Simulation summary

Ca$_{2}$LuS$_{3}$ (P-3m1) was studied in r²SCAN, where its K$_{0}$ equals 75 GPa.
Within r²SCAN, Ho$_{2}$Ir (Pnma) is found to have a K$_{0}$ of 81 GPa.
γ-lithium thiophosphate was studied in r2SCAN+rVV10, where its K$_{0}$ equals 36 GPa.
Ca4Al2Ge2O10(O2) (P1) was studied in r2SCAN+rVV10, where its K$_{0}$ equals 141 GPa.
NaBa$_{4}$Y$_{2}$B$_{8}$O$_{18}$IBr$_{2}$ (P4$_{2}$nm) was studied in r²SCAN, where its K$_{0}$ equals 52 GPa.
Within r²SCAN, CaN$_{4}$ (P4/mbm) is found to have a K$_{0}$ of 55 GPa.
Within r2SCAN+rVV10, Sb$_{2}$TeSe$_{2}$ (R-3m) is found to have a K$_{0}$ of 34 GPa.
ordered CaYScZr$_{0.5}$Ti$_{0.5}$O$_{6}$ (Pc) was studied in r²SCAN, where its K$_{0}$ equals 176 GPa.
Within r2SCAN+rVV10, Cd$_{5}$OS$_{4}$ (I-4m2) is found to have a K$_{0}$ of 69 GPa.
BeIr2Se4 (Fd-3m) was studied in r²SCAN, where its K$_{0}$ equals 101 GPa.
Within r2SCAN+rVV10, YAl3(BO3)3(OH)3 (Cc) is found to have a K$_{0}$ of 171 GPa.
HgGa2 (P-3m1) was studied in r2SCAN+rVV10, where its K$_{0}$ equals 55 GPa.